| Compound | Space group | Theory | Result |
|---|---|---|---|
| Al<sub>2</sub>BaGe<sub>2</sub> | P-3m1, #164 | DFT (r2SCAN) | E<sub>f</sub> -0.5 eV/atom |
| (10-10) Pd<sub>3</sub>Zr surface | P6<sub>3</sub>/mmc, #194 | DFT (r2SCAN) | surface energy 1.7 J/m^2 |